Calculated properties

PBEsol+D3(BJ) run on 2H delafossite silver aluminum oxide, +1.5% equibiaxial strain in (0001) (remark: doubtful) finished: harmonic mean of the directional hole effective masses = 2.260 m_e
LDA run on TlTaO4 in Cmc21 (remark: doubtful: it includes the strain energy of another functional's geometry) finished: ΔHf = -2.20 eV per atom
optB88-vdW run on ordered PbCd1.5Zn0.5Se3 in P4/mmm, at 0.5 GPa finished: mean density of states in a window of roughly ±0.4 eV centred on EF = 0.197 states/eV per atom
PBE run on Sc5N4P in I4/m, +1.5% equibiaxial strain in (001) finished: strain along the (001) plane normal = -0.753 %